Calculated properties

compound; case; theory; remark; electric quadrupole interaction constant C_Q(⁶⁷Zn) [MHz]
amorphous InGaZnO4 of low density (4.75 g/cm³); "Zn atom (bonded to 3 O; to 4 O without the defect; 1.77 Å from the defect) at an O vacancy holding one H (charge -1; as H on metal; the missing O was bonded to 1 In, 1 Ga and 1 Zn; nearest metals In at 1.7 Å, Zn at 1.8 Å, Ga at 2.3 Å, In at 3.7 Å and In at 4.2 Å)"; HSE06 on r2SCAN geometries; "such values missed their lab check; a learned potential made the glass; metals trap two of the electrons, and in HSE06 such forms are almost never as stable as charge +1"; -12.0